| Formula | Theory | Remark | Result |
|---|---|---|---|
| Im-3m W(110) on F-43m ZrCoBi(110) | r2SCAN+rVV10 | this method failed a lab check: work of separation | work of interfacial separation 4.15 J m⁻² |
| Pna21 MgGeN2(120) on I41/a CaMoO4(101) | r2SCAN+rVV10 | - | work of interfacial separation 1.16 J m⁻²; minimum distance across the interface d_min 1.87 angstrom; interface dipole 1.68 eV |
| ScNi2 (111) (Fd-3m)/Tb (0001) (P63/mmc) interface | r2SCAN+rVV10 | - | work of interfacial separation 3.73 J m⁻²; minimum distance across the interface d_min 2.48 angstrom; contact potential Vc 1.44 eV |
| ScAl3 (110) (Pm-3m)/YScO3 (001) (Pnma) interface | r2SCAN+rVV10 | this method failed a lab check: work of separation | work of interfacial separation 2.13 J m⁻² |
| Cu3Al (100) (Pmmn)/MgB4 (100) (Pnma) interface | r2SCAN+rVV10 | this method failed a lab check: work of separation | work of interfacial separation 1.71 J m⁻² |
| film of Ca (001) on C (0001) (graphite type) | r2SCAN+rVV10 | this method failed its lab check | work of separation (WoS) 0.83 J m⁻²; work of adhesion (capped at twice the metal surface energy) 0.83 J m⁻²; wetting angle 59 ° |
| Ni (100) (Fm-3m)/PrOCl (001) (P4/nmm) interface | r2SCAN+rVV10 | this method failed a lab check: work of separation | work of interfacial separation 0.89 J m⁻² |
| Fm-3m AcH2(111) on P-62m CaAgAs(10-10) | r2SCAN+rVV10 | this method failed a lab check: work of separation | work of interfacial separation 1.96 J m⁻² |
| Cu (110) (Fm-3m)/Bi12GeO20 (110) (I23) interface | r2SCAN+rVV10 | this method failed a lab check: work of separation | work of interfacial separation 1.08 J m⁻² |
| Pd2Si (10-10) (P-62m)/AuI (001) (P42/ncm) interface | r2SCAN+rVV10 | this method failed a lab check: work of separation | work of interfacial separation 0.53 J m⁻² |
| LiGa (111) (Fd-3m)/BaMg2Bi2 (0001) (P-3m1) interface | r2SCAN+rVV10 | this method failed a lab check: work of separation | work of interfacial separation 0.83 J m⁻² |
| Cmcm CaTi2O4(001) on Fdd2 Au2O3(100) | r2SCAN+rVV10 | this method failed a lab check: work of separation | work of interfacial separation 4.31 J m⁻² |
| PtS (110) (P42/mmc)/CaPdF6 (11-20) (R-3) interface | r2SCAN+rVV10 | - | work of interfacial separation 0.77 J m⁻²; minimum distance across the interface d_min 1.97 angstrom; interface dipole -1.51 eV |
| In2Ge2O7 (010) (C2/m)/Sb2Te3 (0001) (R-3m) interface | r2SCAN+rVV10 | - | work of interfacial separation 0.48 J m⁻²; minimum distance across the interface d_min 2.91 angstrom; interface dipole 0.86 eV |
| CaZrO3 (010) (Pnma)/ZnIn2Se4 (100) (I-4) interface | r2SCAN+rVV10 | - | work of interfacial separation 0.49 J m⁻²; minimum distance across the interface d_min 2.07 angstrom; interface dipole -1.10 eV |
| Pnnm InS(101) on P42/nmc HfO2(101) | r2SCAN+rVV10 | - | work of interfacial separation 0.90 J m⁻²; minimum distance across the interface d_min 2.26 angstrom; interface dipole 0.11 eV |
| MgRh2O4 (100) (Fd-3m)/SrHfO3 (010) (Pnma) interface | r2SCAN+rVV10 | - | work of interfacial separation 2.13 J m⁻²; minimum distance across the interface d_min 1.95 angstrom; interface dipole 0.02 eV |
| InN (10-10) (P63mc)/AlGa3N4 (010) (Cm) [wurtzite (11-20)] interface | r2SCAN+rVV10 | - | work of interfacial separation 2.10 J m⁻²; minimum distance across the interface d_min 1.54 angstrom; interface dipole 0.03 eV |
| P-3m1 Ho2O2Se(0001) on P-3m1 ZrS2(0001) | r2SCAN+rVV10 | - | work of interfacial separation 0.53 J m⁻²; minimum distance across the interface d_min 3.07 angstrom; interface dipole -0.79 eV |
| Fm-3m Ir2P(110) on I-42d CuBSe2(101) | r2SCAN+rVV10 | this method failed a lab check: work of separation | work of interfacial separation 1.93 J m⁻² |
| Fm-3m Au(111) on C2 BaTi2O5(001) | r2SCAN+rVV10 | this method failed a lab check: work of separation | work of interfacial separation 0.45 J m⁻² |
| ZnO (11-20) (P63mc)/Ag2ZnSnS4 (001) (I-42m) interface | r2SCAN+rVV10 | - | work of interfacial separation 0.99 J m⁻²; minimum distance across the interface d_min 2.21 angstrom; interface dipole 0.73 eV |
| film of Sn (100) on rhombohedral perovskite-type LaAlO3 (10−10) | r2SCAN+rVV10 | this method failed a lab check: a work of adhesion's change between two substrates | work of separation (WoS) 0.71 J m⁻²; work of adhesion (capped at twice the metal surface energy) 0.71 J m⁻²; wetting angle 78 ° |
| PrSF (001) (P4/nmm)/SrS2 (112) (I4/mcm) interface | r2SCAN+rVV10 | - | work of interfacial separation 0.59 J m⁻²; minimum distance across the interface d_min 2.76 angstrom; interface dipole 0.67 eV |
| La2O3 (0001) (P-3m1)/MgWO4 (010) (P2/c) interface | r2SCAN+rVV10 | - | work of interfacial separation 1.00 J m⁻²; minimum distance across the interface d_min 1.90 angstrom; interface dipole -0.07 eV |
| CaSb2O6 (10-11) (P-31m)/SrWO4 (101) (I41/a) interface | r2SCAN+rVV10 | - | work of interfacial separation 1.21 J m⁻²; minimum distance across the interface d_min 2.05 angstrom; interface dipole 1.50 eV |
| film of Pb (111) on TaN-terminated ε-Fe2N-type Ta2N (10−11) | r2SCAN+rVV10 | - | work of separation (WoS) 1.50 J m⁻²; work of adhesion (capped at twice the metal surface energy) 0.93 J m⁻²; wetting angle 0 °; interfacial separation 2.23 angstrom |
| TiSe (10-10) (P63/mmc)/Hf5Si3 (0001) (P63/mcm) interface | r2SCAN+rVV10 | - | work of interfacial separation 2.44 J m⁻²; minimum distance across the interface d_min 2.55 angstrom; contact potential Vc 0.80 eV |
| Fd-3m Co3O4(100) on I-42d MgSiAs2(001) | r2SCAN+rVV10 | - | work of interfacial separation 3.21 J m⁻²; minimum distance across the interface d_min 1.67 angstrom; interface dipole 0.24 eV |
| NiS (11-20) (R3m)/ZrB12 (100) (Fm-3m) interface | r2SCAN+rVV10 | - | work of interfacial separation 2.53 J m⁻²; minimum distance across the interface d_min 1.91 angstrom; contact potential Vc 1.37 eV |
| TiSi2 (111) (Fddd)/V5Si3 (100) (I4/mcm) interface | r2SCAN+rVV10 | - | work of interfacial separation 4.16 J m⁻²; minimum distance across the interface d_min 2.35 angstrom; contact potential Vc 0.81 eV |
| CuAl (11-2) (C2/m)/BaF2 (110) (Fm-3m) interface | r2SCAN+rVV10 | this method failed a lab check: work of separation | work of interfacial separation 0.97 J m⁻² |